First-principles data

At the DD-PBE0 on HSE06 geometries level, a Hf dopant on a Si site next to Cu at an interstitial site in α-quartz silica in P3221 (charge 0, spin 1/2, about C1 symmetry, nucleus: Cu with 2 O at 2.14 to 2.17 Å and 1 Hf at 2.61 Å, part of the defect and with the most spin) (remark: transition-metal guests' couplings missed their lab check; this charge is never the stable one; much of the isotropic part may be the PAW potential's error; the orbital term is left out, and may be large) shows an isotropic ⁶³Cu hyperfine coupling a of 4102 MHz.